First-principles data

At the HISS+SOC level, rhombohedral ordered Cd₀.₅Zn₀.₅Se₀.₇₅Te₀.₂₅ (112̄0) (R3m) (t_film = 6.3 Å) shows an ionization energy of 6.19 eV.
According to HSEsol, the (010) surface of InAl2P2As (Cm) (4.0 Å film) has an ionization energy of 6.25 eV.
According to HSEsol, orthorhombic AsSbSr₃ (100) (Pmmn) (t_film = 7.1 Å) has an ionization energy of 4.10 eV.
According to HISS, alpha-cristobalite O₂Si (101) (P4₁2₁2) (t_film = 4.1 Å) has an ionization energy of 10.31 eV. Measurements on O2Si (amorphous) find an ionisation energy of 9.4 eV.